[transition-state theory on optB88-vdW//r2SCAN+rVV10] bare TiN(100), reaction [C2H3O2]* + Ru(C6H6)(chd) → [C2H3O2]Ru(C6H6)* + chd (Ru(C6H6)(chd) = (benzene)(1,3-cyclohexadiene)ruthenium) at a full inhibitor layer of acetic acid (bound by AcOH → C2H3O2* + ½ H2; 5.6 per nm²), 1.78 nm² cell, gas at 10 Pa (remark: not checked against measurements; a higher saddle may lie on the way; a spectator ligand has slipped on or left its metal; from a constrained structure, not a true saddle; the constraint may raise the top; with estimated vibrations): base-10 logarithm of the reverse rate coefficient in s⁻¹ at 250 °C = 2.4
[scalar-relativistic Hartree-Fock] an isolated pair of neutral V and Te atoms, lowest electronic state found, head-on collision, by centre-of-mass energy (remark: not checked against measurements): distance of closest approach at 1000 eV = 0.614 Å, distance of closest approach at 3000 eV = 0.4311 Å
[r2SCAN+rVV10] β-Si3N4(0001) with 6.0 OH and 6.0 NH per nm², reaction N-H* + RuO4 → N-RuO3(OH)*, 1.50 nm² cell (remark: the slab has a lower form): H–O separation at the saddle point for the bond that forms = 1.02 Å, Ru–N separation at the saddle point for the bond that forms = 2.90 Å, dTS(N–H) of the bond cleaved in the reaction = 1.68 Å, lower bound on the saddle-point imaginary frequency = 158 cm-1
[r2SCAN with spin–orbit coupling] orthorhombic LuNiAl₄ [Cmcm], r²SCAN geometry, a < c < b setting: ⟨vF⟩ = 6.71 ×10⁵ m/s
[LAK on r2SCAN geometries] a-In-Ga-O (cation ratio In:Ga = 2:1), O atom (bonded to 4 In at 2.13 to 2.25 Å), melt-quench model no. 2, without defects (remark: such values missed their lab check; a learned potential made the glass): oxygen-17 quadrupolar coupling C_Q = -2.24 MHz
[r2SCAN + Boltzmann transport with a constant relaxation time] hexagonal CaZnPb [P6₃/mmc], structure optimized with r2SCAN (remark: this method missed its lab check on Hall coefficients for a constant mean free path; the mean Hall coefficient's sign depends on the scattering that is assumed; so anisotropic that a polycrystal's value can lie far from the mean): ordinary RH at 295 K (H ∥ a, low-field limit, negative if electron-like) = 31.7 ×10⁻¹⁰ m³/C, ordinary Hall resistivity per unit field ρH/B at 295 K for weak B along c (negative for electron-like conduction) = 101 ×10⁻¹⁰ m³/C, ordinary Hall coefficient R0 in the weak-field limit at 295 K, averaged over directions (negative for electron-like carriers) = 54.7 ×10⁻¹⁰ m³/C
[ωB97X-D3(BJ)] gaseous TiOF, name: fluorooxotitanium: harmonic vibrational wavenumber (mode 1 of 3, in increasing order) = 170 cm-1, harmonic vibrational wavenumber (mode 2 of 3, in increasing order) = 631 cm-1, harmonic vibrational wavenumber (mode 3 of 3, in increasing order) = 1060 cm-1
[r2SCAN+rVV10] EtSH adsorbed on amorphous SiO2 with 4.1 OH per nm², molecular adsorption, coverage 0.69 nm⁻² (remark: one small patch, and a learned potential made the glass; the surface is metastable, as it has a lower form): closest H···S hydrogen-bonding contact, surface O-H as donor = 2.18 Å
[rev-vdW-DF2] surface reaction CF₃C(O)CCOH_ads → CF₃C(O)CCO_ads + H_ads on single-crystal Ir(211): r(O···H) of the scissile bond in the transition structure = 1.33 Å, imaginary frequency of the transition state (magnitude, rigid slab) = 1155 cm-1, transition-state net Bader charge of the adsorbate = -0.57 e, zero-point vibrational energy correction to the forward reaction barrier = -0.20 eV
[rev-vdW-DF2 on r2SCAN+rVV10 geometries] amorphous Si4O5N2, one H2O molecule (remark: not checked against measurements; a learned potential made the glass; for the intact gas, which may also react with the glass; in some cells a lower path may be missing, or the top is approximate, as no saddle converged): energy barrier for permeation from the gas phase to the highest saddle point on the most favourable path through the glass, median across 5 simulation cells = 0.76 eV, activation energy for diffusion, from the most stable site to the top of the easiest path through the glass (median of 5 cells) = 1.34 eV
[PBE0-D3(BJ)//ωB97X-D3(BJ)] SnH₂⁻ + CF₃ channel of dissociative attachment to SnH₂(CF₃) in the gas phase (remark: not checked against measurements): 0 K thermochemical limit for the reaction = 0.38 eV
[HSE06-D3(BJ)//r2SCAN+rVV10] clean GaAs(110) surface, reaction Al(CH3)3(g) → Al(CH3)2* + CH3* (dissociative adsorption; Al(CH3)2 goes to the As atom and CH3 to the Ga atom) at two bonded surface atoms (bare Ga and bare As), surface supercell of 1.35 nm² (remark: r2SCAN+rVV10 missed its lab check on barriers): Ea (relative to the adsorbed state) = 0.25 eV, relative energy of the transition state (zero = separated reactants) = -1.17 eV, activation energy for the back reaction = 0.38 eV
[PBEsol on rescaled r2SCAN geometries] orthorhombic TiSi (titanium monosilicide) [Pnma], free-standing (010) nanofilm (thickness 1.09 nm), 6-atomic-layer-thick film: Fermi-level DOS per atom = 0.592 states/(eV atom)
[HSE06] wurtzite AlN [P63mc], C on Al's site, charge +2, spin 1/2, about Cs symmetry, nucleus: Al with 4 N at 1.86 to 1.88 Å, 1.88 Å from the atom with the most spin, mean of 2 alike (remark: the isotropic part lacks core polarization): ²⁷Al Fermi contact coupling A_iso = -28.9 MHz, b(²⁷Al) = (A∥ − A_iso)/2 = 1.25 MHz
[PBEsol on r2SCAN+rVV10 geometries] unsupported 2-cation-layer (111) slab cleaved from ferroelectric o-ZrO₂ (Pca21), polarized along c, with OH⁻ and H⁺ bound to the positive and negative surfaces respectively, each at a coverage of 1 per 46 Å² (remark: not checked against measurements; sensitive to the arrangement of H): vacuum level offset ΔE_vac (positive polar face minus negative polar face) = 0.31 eV
[r2SCAN] amorphous In-Ga-Zn oxide (In:Ga:Zn = 1:1:2), Zn atom (bonded to 6 O; to 5 O without the defect; 2.51 Å from the defect) at interstitial H (charge -1; as a hydroxyl; nearest metals Zn at 2.5 Å, Zn at 2.5 Å, Zn at 2.6 Å, Ga at 2.7 Å and In at 2.8 Å) (remark: such values missed their lab check; a learned potential made the glass; metals trap two of the electrons, and in HSE06 such forms are almost never as stable as charge +1; includes a lasting rearrangement of the glass): C_Q(⁶⁷Zn) = 19.4 MHz, EFG asymmetry parameter η = 0.38
[RPBE//rev-vdW-DF2] surface species SiCl₃N(C(CH₃)(NCH₃))(CH₃) on Si-terminated NiSi₂(111) (remark: the same calculation in rev-vdW-DF2 missed its lab check; a lower, chelated state may have been missed): E_ads (negative if bound) = 0.90 eV, formation energy against CH₄(g), NH₃(g), SiH₄(g), HCl(g) and H₂(g) = 3.84 eV
[ωB97M-V//ωB97X-D3(BJ)] gaseous AsHF, name: fluorohydridoarsenic: energy change of the cation on relaxation from the neutral geometry = -0.10 eV, anion relaxation energy (E_relaxed − E_neutral geometry) = -0.11 eV
[r2SCAN] monoclinic ordered Hf₀.₅Zr₀.₅O₂ [Pc], Al-for-Zr substitution adjacent to H in an interstitial position, polar orthorhombic phase, Hf and Zr in alternate (001) planes, charge -2, C1 symmetry, local vibrational mode: the highest of 3: fractional contribution of the defect's hydrogen atom to the kinetic energy of the mode = 0.98
[rev-vdW-DF2//r2SCAN+rVV10] amorphous InGaZnO₄ with 6.9×10¹⁴ OH/cm², bis(ethylcyclopentadienyl)ruthenium adsorbed on a full inhibitor layer of butanethiol (bound by BuSH + OH* → C4H9S* + H2O; 5.2 per nm²), supercell area of 1.16 nm² (remark: not checked against measurements; one patch of a glass that a learned potential made; the slab has a lower form): molecular adsorption energy, E(surface + molecule) − E(surface) − E(molecule) = -0.63 eV
[r2SCAN-D4//ωB97X-D3(BJ)] gas-phase ion-pair formation e⁻ + BBr3(py) → BBr3⁻ + pyridine⁺ + e⁻, py: pyridine (remark: not checked against measurements): 0 K thermochemical limit for the reaction = 8.98 eV
[ωB97X-D3(BJ)] gaseous LaCl3(NH3), name: amminetrichlorolanthanum: Hirshfeld charge on La = 0.80 e, Hirshfeld net atomic charge on each chlorine = -0.35 e, net charge on the ammine ligand from Hirshfeld population analysis = 0.27 e
[HSE06] Si (silicon), H in an interstitial position, charge 0, spin 1/2, about D3d symmetry, nucleus: Si with 4 Si at 2.35 to 2.36 Å, 4.46 Å from the atom with the most spin, mean of 6 alike (remark: this charge is never the stable one; probably depends on the cell's size; the isotropic part lacks core polarization): A_iso(²⁹Si) = -8.17 MHz, axial spin-dipolar term b of the ²⁹Si A-tensor (A∥ = a_iso + 2b) = -0.24 MHz
[r2SCAN] amorphous In-Zn oxide (In:Zn = 1:2), nearest metal to an H on metal at interstitial H (charge -1) (remark: such values missed their lab check; a learned potential made the glass; some sites may ionize in a larger cell; some sites aren't minima in HSE06; some sites include a lasting rearrangement of the glass; most sites probably have a lower form): ⁶⁷Zn QCC magnitude (C_Q), avg. of 7 sites where the metal is Zn = 20.4 MHz, smallest absolute ⁶⁷Zn NQCC (C_Q) of 7 sites with Zn in that position = 16.0 MHz, maximum magnitude of the ⁶⁷Zn quadrupolar coupling constant C_Q over 7 sites where that atom is Zn = 28.4 MHz, standard deviation (1σ) of the magnitude of the ⁶⁷Zn quadrupolar coupling constant C_Q over 7 Zn sites = 4.3 MHz